Computed values

- transition state of the gas-phase oxidative addition Ru(cod)(CO)2 + CH3CH2I → Ru(C2H5)(cod)I(CO)2, singlet path; cod: 1,5-cyclooctadiene: ωB97X-D3(BJ) interatomic distance R(C-I) of the cleaving bond 2.50 Å, C–I Mayer BO (bond being broken) 0.61, forming Ru–C bond length 2.78 Å, BO_Mayer(Ru–C) of the forming bond 0.30, forming Ru–I bond length 2.77 Å, BO_Mayer(Ru–I) of the forming bond 0.57
- reactant complex of the gas-phase oxidative addition MoHCp(CO)2 + CH3CH2I → MoH(C2H5)CpI(CO)2, spin-zero state: ωB97X-D3(BJ) C–I distance (bond broken in the reaction) 2.13 Å, MBO(C–I) for the bond broken during the reaction 0.99, molybdenum–carbon distance for the bond that the reaction forms 3.87 Å, Mayer bond order (MBO) of the Mo–C bond created during the reaction 0.00, molybdenum–iodine distance for the bond that the reaction forms 2.72 Å, Mayer bond order (MBO) of the Mo–I bond created during the reaction 0.63